At the r2SCAN+SOC level, indium at the magnesium position ($\mathrm{In_{Mg}}$) (site 5 of 5) in Mg$_{15}$Y in P-6m2, #187 (substitution level 1/30) shows a DOS near E$_F$ (about ±0.4 eV) of 0.447 states/eV per atom.

According to AM05, the (001) surface plane of Mo$_6$Ag in Fmmm, #69 (15.8 Å thick) (remark: doubtful: it includes the strain energy of another functional's geometry) has a surface formation energy of 3.37 J m⁻².

At the r2SCAN+SOC level, phosphorus at the selenium position ($\mathrm{P_{Se}}$) in Ag$_3$TeSe$_3$Br in R3m, #160 (substitution level 1/12) shows a total spin magnetic moment of the cell of 0.990 μ_B, a max. atomic spin moment m$_s$ of 0.249 μ_B and a highest atom-resolved orbital moment m$_L$ in absolute value of 0.005 μ_B.

According to PBEsol, a neutral missing copper atom ($\mathrm{v_{Cu}}$) in Ti$_3$Cu in Pm-3n, #223 (32-atom cell, Ti-rich growth conditions) has a formation energy E$_f$ of 2.54 eV.

According to r2SCAN+rVV10, SnZn3S4 in P-43m has a m$_h$* (harmonic average over directions) of 0.793 mₑ.

At the r²SCAN level, Rh$_2$ZnSn$_4$ in R-3m, #166 shows an a of 4.335 Å and a c of 26.84 Å.

At the LDA level, La$_8$Ge$_3$Se$_5$ in R-3m, #166 shows a DOS near E$_F$ (about ±0.4 eV) of 0.304 states/eV per atom.

At the HSE06 level, the (11-20) surface plane of WMoAl$_2$N$_4$ in P3m1, #156 (4.5 Å thick) shows a calculated direct band gap of 0.598 eV.